| formula | functional | activation barrier from the adsorbed reactant [eV] |
|---|---|---|
| CH3NH* dissociation to CH2NH* + H* on Si-terminated RhSi(011), a MnP-type structure indexed with b < a < c | RPBE//rev-vdW-DF2 | 1.02 |